r2SCAN ΔSCF on HSE06 geometries gives a Si atom (bonded to 4 O at 1.58 to 1.70 Å; 2.3 Å from the defect's centre; 0.9 Å into the amorphous SiO2 from the interface) at interstitial H (charge +1; 1.7 Å into the amorphous SiO2 from the interface) in a stack of amorphous Hf0.5Zr0.5O2 on an amorphous SiO2 substrate (remark: atoms' shifts narrowly missed their lab check; one small model of the interface; the frozen core made Si's shifts 12% too large in test molecules) a silicon 2p binding energy minus its average over the interior of the amorphous SiO2 lacking the defect of -0.07 eV.

PBEsol gives the band of the symmetric C-H stretch of CH3 bonded to C (the lower in wavenumber of 2 such; one mode per cell) at the reacting site after the step ZnEt2 → ZnEt* + Et* on uncovered (111) face of rhodium (supercell cross-section 1.0 nm²) (remark: such values missed their lab check in r2SCAN+rVV10; the product may have lower forms) a harmonic wavenumber of 2404 1/cm.

r2SCAN predicts that a Ga atom (bonded to 4 O; 3.39 Å from the defect) at interstitial H (charge -1; as a hydroxyl; nearest metals Ga at 2.6 Å, Ga at 2.6 Å, Ga at 2.8 Å, Ga at 3.4 Å and Zn at 3.4 Å) in amorphous In-Ga-Zn oxide (In:Ga:Zn = 2:3:1) (remark: not checked against measurements; a learned potential made the glass; it may ionize in a larger cell; metals trap two of the electrons, and in HSE06 such forms are almost never as stable as charge +1; without the cell's charged background, about 0.2 eV higher per unit of positive charge; with the core hole its sign may differ) has a Ga 1s binding energy shift without final-state effects, relative to the Ga average in the defect-free film of -0.05 eV and an initial-state Ga 1s core-level binding energy shift relative to the same atom in the defect-free structure of 0.14 eV.

r2SCAN on r2SCAN+rVV10 geometries predicts that a C atom (bonded to H and 2 O, and to O of the surface) of intact adsorbed HCOOH on bare hexagonal La2O3(0001) (coverage 0.83 per nm²) (remark: at best metastable, as a reacted form is lower; a bond of the surface opens; a little less sure, as it converged slowly) has a Bader charge on core-ionised C, counting the hole's positive charge of 0.41 e and a Bader electrons gained by the adsorbate upon core-hole creation (overestimates the charge transfer) of 0.82.

HSE06-D3(BJ) on r2SCAN+rVV10 geometries gives a bilayer of boron phosphide on MoSSe (Se-Mo-S from the bottom) sliding from AbA Bc to AbA Ca stacking (sites lettered from the bottom, anions in capitals, strained to a common lattice) (remark: not checked against measurements; only one of the two stackings is stable, so it can't switch) an electrostatic potential step change (top − bottom, in vacuum) of -24.0 mV and a switchable 2D polarization (half the absolute change in out-of-plane dipole moment per unit area) of 0.106 pC/m.

r2SCAN gives an extra Rh atom in amorphous MgAl2O4 (charge 0, mean over cells) (remark: a learned potential made the glass) a Bader atomic charge of Rh at the TS of the hop of -0.25 e, a N↑ − N↓ at the saddle point of migration of 1 μ_B, a distance from Rh to its nearest atom at the transition state of migration of 2.02 Å and a strain energy of the amorphous host at the migration saddle point of 3.75 eV.

optB88-vdW//rev-vdW-DF2 gives N(CH3)3 on RuAl(110) with mixed Al/Ru termination (cell cross-section 1.01 nm^2) (remark: not checked against measurements) an adsorption energy per adsorbate averaged over the adlayer, 1.0 per square nanometre, negative if bound of -1.16 eV and an adsorption energy per adsorbate averaged over the adlayer, 2.0 per square nanometre, negative if bound of -1.12 eV.

r2SCAN-D4/SMD//B3LYP-D4 gives the aqueous cleavage of the In-O bond of In(OH)2(H2O)-OZn(OH)(H2O)2 (a cluster model of an oxide of In, Ga, Zn or Sn, such as IGZO or ITO) by acid hydrolysis with H3O⁺ (1 M etchant, +3 explicit H2O, hydrolytic cleavage) (remark: this method missed its lab check; the metal has fewer neighbors than in many solids, so may react far more easily than its film; the metal may hold too few waters; ωB97M-V's barriers on metals are below measured ones; forms with a further bridge, which can be much lower, were left out) a Gibbs free energy barrier at 25 °C (largest rise from the reactants or any preceding minimum) of 30.7 kJ/mol and a log10 of the Eyring rate constant per bond (s⁻¹) at 25 °C and 1 M etchant of 7.4.

RPBE gives a single Sb adatom at a B step (with a triangular microfacet) of Cu(111) (remark: the same calculation in r2SCAN+rVV10 missed its lab check on barriers) a hopping activation energy on the upper side of the step, on the terrace of 0.030 eV, a barrier to adatom hopping along the ascending step edge, on the lower terrace side of 0.344 eV, an energy barrier for an adatom at the upper step edge to hop down to the lower terrace of 0.622 eV, an Ehrlich–Schwoebel barrier for hopping (step-descent saddle energy minus terrace saddle energy) of 0.516 eV, a step-descent barrier by exchange, from the upper step edge of 0.019 eV and a step-edge (Ehrlich–Schwoebel) barrier for interlayer exchange, descent saddle minus terrace saddle of -0.087 eV.

HSE06 gives Al_Zr-F_O in monoclinic ZrO2 [P21/c, No. 14] (charge +1, spin 1/2, on the O site with 3 Zr at a mean 2.09 Å, about C1 symmetry, nucleus: O with 3 Zr at 2.13 to 2.24 Å and 1 O at 2.38 Å, with the most spin) (remark: a lower, rearranged state exists) a p-projected spin magnetization within the atom's PAW sphere of 0.596 electrons.

optB86b-vdW on r2SCAN geometries gives vacancy-assisted indium migration in RuSi [Pm-3m, No. 221] (on the Ru sublattice, in a pair with one Ru vacancy) (remark: not checked against measurements; may not be converged with the cell's size) an Eb(solute–vacancy), with Eb > 0 for attraction of 0.39 eV.

HSE06 on r2SCAN+rVV10 geometries predicts that In/Sb-substituted TiO2 with the α-PbO2 crystal structure (1 Ti-site In and 1 Ti-site Sb per 16 f.u.) (most stable configuration found, fully relaxed cell, P1 symmetry) (remark: not checked against measurements; the α-PbO2-type cell's phonons weren't tested) has a theoretical electronic band gap of 4.1 eV.